{"formula": "reaction AlHCl* → AlH* + Cl* on η2-CuAl(001)", "xc": "non-spin-polarized r2SCAN+rVV10//rev-vdW-DF2 in VASP", "remark": "the same calculation in rev-vdW-DF2 missed its lab check; these minima needn't be the lowest", "forward reaction barrier relative to the local minimum directly before the TS [eV]": 0.455, "ETS − E(local minimum just after the TS) [eV]": 0.356}